First-principles data

According to r²SCAN+rVV10, one H2 molecule in low-k organosilicate glass (SiCOH) with a 2:3 CH3:Si ratio (Si$_{27}$C$_{18}$O$_{45}$H$_{54}$ supercell) (bottleneck of one cell, ring = 11 Si + 11 O, d(bottleneck center–nearest atom) = 1.8 Å in the unperturbed host, guest–host d$_{min}$ = 2.29 Å for H···O) (remark: not checked against measurements; the glass is a bond-switching model; the top is approximate, as no saddle converged) has a permeation activation energy E$_{P}$ (maximum along the most favorable pathway through the glass, measured from the free gas) of 0.28 eV, an energy barrier for diffusion along the easiest path through the glass (highest point minus lowest-energy site) of 0.38 eV and a change in the permeation barrier due to zero-point motion of 0.10 eV.

According to r²SCAN+rVV10, one H2O molecule in hydrogenated amorphous silicon (a-Si:H) containing 10% hydrogen (H$_{12}$Si$_{108}$ supercell) (at the bottleneck of a single glass model, 16-ring of Si atoms, centered 1.42 Å from the nearest atom of the undeformed glass, closest gas–glass pair H–H at 1.39 Å) (remark: not checked against measurements; a learned potential made the glass; for the intact gas, which may also react with the glass; one of the path's saddles is unconfirmed, so the barrier may be too low) has a permeation activation energy E$_{P}$ (maximum along the most favorable pathway through the glass, measured from the free gas) of 1.00 eV, an energy barrier for diffusion along the easiest path through the glass (highest point minus lowest-energy site) of 1.32 eV and a change in the permeation barrier due to zero-point motion of 0.06 eV.

According to r²SCAN on r²SCAN+rVV10 geometries, one CO molecule in non-crystalline SiCN hydrogenated to 21 at.% H (cell formula Si$_{46}$N$_{32}$C$_{26}$H$_{28}$) (remark: not checked against measurements; the glass is a bond-switching model; for the intact gas, which may also react with the glass; may be too low, as a cell with no path isn't counted; in some cells the gas reacts beyond the saddle) has an activation energy for permeation, from the gas phase to the top of the easiest path through the glass (median of 3 cells) of 1.68 eV.

According to rev-vdW-DF2 on r²SCAN+rVV10 geometries, one He atom in amorphous Si$_{2}$N$_{2}$O network (at the bottleneck of one simulation cell, within a ring of 6 Si, 4 N and 2 O, centered 1.88 Å from the nearest atom of the unperturbed glass, shortest contact He···O 2.02 Å) (remark: not checked against measurements; a learned potential made the glass) has a permeation activation energy E$_{P}$ (maximum along the most favorable pathway through the glass, measured from the free gas) of 1.25 eV and an energy barrier for diffusion along the easiest path through the glass (highest point minus lowest-energy site) of 1.28 eV.

At the PBE0-D3(BJ) on r²SCAN+rVV10 geometries level, one triplet O2 molecule in phosphorus-doped oxide (PSG) with 1 P per 8 Si (Si$_{32}$P$_{4}$O$_{74}$ cell) (remark: not checked against measurements; the glass is a bond-switching model; the search can miss sites where the gas takes an electron or reacts) shows an activation energy for permeation, from the gas phase to the top of the easiest path through the glass (median of 5 cells) of 0.77 eV and an overall diffusion barrier along the optimal minimum-energy path (MEP) through the glass, referenced to the lowest-energy site (5-cell median) of 0.95 eV.

At the r²SCAN+rVV10 level, one Kr atom in borophosphosilicate glass (Si$_{28}$B$_{6}$P$_{4}$O$_{75}$, B:P:Si = 3:2:14) (one cell's bottleneck, 7 Si/1 B/3 P/11 O ring, center 2.3 Å from nearest pristine-glass atom, min. contact 2.76 Å (Kr–O)) (remark: not checked against measurements; the glass is a bond-switching model) shows a permeation activation energy E$_{P}$ (maximum along the most favorable pathway through the glass, measured from the free gas) of 1.03 eV, an energy barrier for diffusion along the easiest path through the glass (highest point minus lowest-energy site) of 1.28 eV and a change in the permeation barrier due to zero-point motion of 0.02 eV.

According to PBE0-D3(BJ) on r²SCAN+rVV10 geometries, one N2 molecule in non-crystalline SiCN hydrogenated to 39 at.% H (cell formula Si$_{36}$N$_{22}$C$_{28}$H$_{54}$) (single-cell bottleneck, center-to-nearest-atom distance 2.04 Å in the pristine glass, closest approach 2.09 Å between N and H) (remark: not checked against measurements; the glass is a bond-switching model; the top is approximate, as no saddle converged) has a permeation activation energy E$_{P}$ (maximum along the most favorable pathway through the glass, measured from the free gas) of 0.39 eV and an energy barrier for diffusion along the easiest path through the glass (highest point minus lowest-energy site) of 0.50 eV.

At the r²SCAN+rVV10 level, one Ne atom in a-SiBCN containing 8 at.% H (Si$_{28}$B$_{24}$N$_{54}$C$_{8}$H$_{10}$ cell) (at the bottleneck of one simulation cell, within a ring of 4 Si, 3 B and 7 N, centered 1.85 Å from the nearest atom of the unperturbed glass, shortest contact Ne···N 2.25 Å) (remark: not checked against measurements; the glass is a bond-switching model) shows a permeation activation energy E$_{P}$ (maximum along the most favorable pathway through the glass, measured from the free gas) of 1.58 eV, an energy barrier for diffusion along the easiest path through the glass (highest point minus lowest-energy site) of 1.77 eV and a change in the permeation barrier due to zero-point motion of 0.04 eV.

According to rev-vdW-DF2 on r²SCAN+rVV10 geometries, one Ar atom in amorphous HfO$_{2}$ network (remark: not checked against measurements; a learned potential made the glass; in some cells a lower path may be missing) has an activation energy for permeation, from the gas phase to the top of the easiest path through the glass (median of 5 cells) of 5.27 eV and an overall diffusion barrier along the optimal minimum-energy path (MEP) through the glass, referenced to the lowest-energy site (5-cell median) of 3.53 eV.

At the r²SCAN+rVV10 level, one H2 molecule in hydrogenated amorphous silicon carbide (SiC:H) with 42% H (modelled as Si40C44H60) (at one cell's bottleneck, centred 1.78 Å from the nearest atom of the undisturbed glass, closest contact H to H 1.68 Å) (remark: not checked against measurements; the glass is a bond-switching model) shows a permeation activation energy E$_{P}$ (maximum along the most favorable pathway through the glass, measured from the free gas) of 0.45 eV, an energy barrier for diffusion along the easiest path through the glass (highest point minus lowest-energy site) of 0.53 eV and a change in the permeation barrier due to zero-point motion of 0.10 eV.

According to PBE0-D3(BJ) on r²SCAN+rVV10 geometries, one He atom in organosilicate glass (SiCOH) with one methyl group to three Si (modelled as Si30C10O55H30) (at one cell's bottleneck, in a ring of 9 Si and 9 O atoms, centred 2.13 Å from the nearest atom of the undisturbed glass, closest contact He to H 2.21 Å) (remark: not checked against measurements; the glass is a bond-switching model; the top is approximate, as no saddle converged) has a permeation activation energy E$_{P}$ (maximum along the most favorable pathway through the glass, measured from the free gas) of 0.06 eV and an energy barrier for diffusion along the easiest path through the glass (highest point minus lowest-energy site) of 0.11 eV.

According to r²SCAN on r²SCAN+rVV10 geometries, one H2 molecule in amorphous Ga$_{2}$O$_{3}$ network (bottleneck of one cell, ring = 5 Ga + 5 O, d(bottleneck center–nearest atom) = 1.68 Å in the unperturbed host, guest–host d$_{min}$ = 1.93 Å for H···O) (remark: not checked against measurements; a learned potential made the glass; bonds of the glass change; for the intact gas, which may also react with the glass) has a permeation activation energy E$_{P}$ (maximum along the most favorable pathway through the glass, measured from the free gas) of 2.22 eV and an energy barrier for diffusion along the easiest path through the glass (highest point minus lowest-energy site) of 2.03 eV.

At the r²SCAN on r²SCAN+rVV10 geometries level, one Ar atom in amorphous SiO$_{2}$ with one OH group per six Si atoms (Si$_{36}$O$_{75}$H$_{6}$ model) (bottleneck site of one supercell, within a ring formed by 10 Si and 10 O atoms, centred 0.64 Å from the closest atom of the undistorted network, shortest contact Ar···H = 2.32 Å) (remark: not checked against measurements; the glass is a bond-switching model) shows a permeation activation energy E$_{P}$ (maximum along the most favorable pathway through the glass, measured from the free gas) of 2.04 eV and an energy barrier for diffusion along the easiest path through the glass (highest point minus lowest-energy site) of 2.11 eV.

At the PBE0-D3(BJ) on r²SCAN+rVV10 geometries level, one Ar atom in amorphous GeS$_{2}$ network (single-cell bottleneck, center-to-nearest-atom distance 2.17 Å in the pristine glass, closest approach 3.23 Å between Ar and S) (remark: not checked against measurements; a learned potential made the glass; the top is approximate, as no saddle converged) shows a permeation activation energy E$_{P}$ (maximum along the most favorable pathway through the glass, measured from the free gas) of 0.41 eV and an energy barrier for diffusion along the easiest path through the glass (highest point minus lowest-energy site) of 0.52 eV.

At the r²SCAN on r²SCAN+rVV10 geometries level, one CO2 molecule in amorphous SiO2 of low density (at one cell's bottleneck, in a ring of 9 Si and 9 O atoms, centred 2.34 Å from the nearest atom of the undisturbed glass, closest contact C to O 2.56 Å) (remark: not checked against measurements; the glass is a bond-switching model) shows a permeation activation energy E$_{P}$ (maximum along the most favorable pathway through the glass, measured from the free gas) of 0.65 eV and an energy barrier for diffusion along the easiest path through the glass (highest point minus lowest-energy site) of 0.82 eV.

At the r²SCAN on r²SCAN+rVV10 geometries level, one CO molecule in amorphous organosilicate dielectric (SiCOH) containing one -CH3 group per silicon atom (simulated as Si$_{22}$C$_{22}$O$_{33}$H$_{66}$) (remark: not checked against measurements; the glass is a bond-switching model; may be too low, as a cell with no path isn't counted; in some cells a lower path may be missing, or the top is approximate, as no saddle converged, or what the saddle joins is unconfirmed) shows an activation energy for permeation, from the gas phase to the top of the easiest path through the glass (median of 4 cells) of 0.36 eV and an overall diffusion barrier along the optimal minimum-energy path (MEP) through the glass, referenced to the lowest-energy site (4-cell median) of 0.40 eV.